r²SCAN+rVV10 run on HgAg2GeTe2Se2 [C2] (remark: without LO-TO splitting) finished: highest phonon wavenumber at q = 0 (without LO–TO splitting) = 266 cm^-1
r2SCAN run on Li3Cu2O4 [C2/m] finished: nearest-neighbour Cu–O distance = 1.88 angstrom, nearest-neighbour Li–O distance = 1.88 angstrom
r2SCAN run on Ba3Ho2Cu2PtO10 [C2/m] finished: mean Ba on-site force constant = 106 N/m, mean Ho on-site force constant = 234 N/m, mean Cu on-site force constant = 203 N/m, mean Pt on-site force constant = 713 N/m, mean O on-site force constant = 166 N/m
HSE06 + spin-orbit coupling run on Ba2GeTe2Se2 [P21/m] finished: conductivity-to-relaxation-time ratio (undoped, most conductive direction, 900 K) = 0.0014 ×10¹⁸ per Ω m s, second-largest principal value of intrinsic σ/τ at 900 K = 0.0013 ×10¹⁸ per Ω m s, σ3/τ (undoped, 900 K) = 0.00032 ×10¹⁸ per Ω m s
r²SCAN+U run on Ce2O3 [P-3m1] finished: Ce phonon band center = 136 cm^-1, O phonon band center = 330 cm^-1
r²SCAN+rVV10 and r²SCAN run on C5H8LiNO4 [P1] finished: Raman shift Δν̃ of the most intense peak = 3029 cm^-1, area % of the strongest Raman peak = 6, scattering efficiency of the strongest Raman line = 28 ×10⁻⁹ per cm per sr, total Raman scattering efficiency S = 480 ×10⁻⁹ per cm per sr, average electronic dielectric constant = 2.54
r²SCAN + spin-orbit coupling run on Zr3Ba4S10 [I4/mmm], holes (remark: The undoped crystal's own electrons and holes change the coefficient by 10 μV/K or more up to 10¹⁸ per cm³ at 600 K and up to 10¹⁹ at 900 K, and the second set's often at heavier doping and lower temperature too. Those values, of which some even have their sign reversed, hang on the gap, and on giving electrons and holes the same relaxation time. r2SCAN usually makes a gap too narrow. HSE06 gives these bands a gap of 1.18 eV) finished: Seebeck coefficient at 900 K and a carrier concentration of 1e+18 cm⁻³ = -266 μV K⁻¹, Seebeck coefficient at 900 K and a carrier concentration of 1e+19 cm⁻³ = 349 μV K⁻¹, Seebeck coefficient at 900 K and a carrier concentration of 1e+20 cm⁻³ = 372 μV K⁻¹, Seebeck coefficient at 900 K and a carrier concentration of 1e+21 cm⁻³ = 176 μV K⁻¹
r²SCAN + spin-orbit coupling run on Ba4O3 [P-43m], holes (remark: The undoped crystal's own electrons and holes change the coefficient by 10 μV/K or more up to 10¹⁸ per cm³ at 300 K, up to 10¹⁹ at 600 K and up to 10²⁰ at 900 K, and the second set's often at heavier doping and lower temperature too. Those values, of which some even have their sign reversed, hang on the gap, and on giving electrons and holes the same relaxation time. r2SCAN usually makes a gap too narrow. HSE06 gives these bands a gap of 0.46 eV) finished: Seebeck coefficient at 600 K and a carrier concentration of 1e+18 cm⁻³ = -40 μV K⁻¹, Seebeck coefficient at 600 K and a carrier concentration of 1e+19 cm⁻³ = 170 μV K⁻¹, Seebeck coefficient at 600 K and a carrier concentration of 1e+20 cm⁻³ = 248 μV K⁻¹, Seebeck coefficient at 600 K and a carrier concentration of 1e+21 cm⁻³ = 101 μV K⁻¹